First-principles data

* clean Ge(001)-(2×1) under −3.0% biaxial strain, neutral Pb atom on Ge's site, periodic surface cell, 1.20 nm²: r²SCAN+rVV10 average length of the bonds to the host lattice formed by lead in the topmost atomic plane 2.80 angstrom, average length of the Pb–host bonds in the third atomic layer, in the trough between dimer rows 2.65 angstrom, mean lead–host bond length in the fourth atomic layer between the dimer rows 2.63 angstrom, mean Pb-host bond distance (Pb in the 6th atomic layer) 2.62 angstrom, average Pb–host bond length, ninth atomic layer 2.60 angstrom